SrCe(AsO4)2 (I-4, no. 82) was studied in r2SCAN, where its hole effective mass mh* in the (001) plane equals 9.6 mₑ and its mh* along c equals 13 mₑ.
Within r2SCAN, LiMgPb2 (P4/mmm, no. 123) is found to have an enthalpy of formation of -0.21 eV atom⁻¹.